## zincblende Ge$_{0.5}$Si$_{0.5}$, Au$_\text{Ge}$
DD-RSH-CAM results
remark: unreliable, as a larger cell changes the relaxation energy greatly
mean energy of the phonons coupled to electron capture by a center of charge 0: 32 meV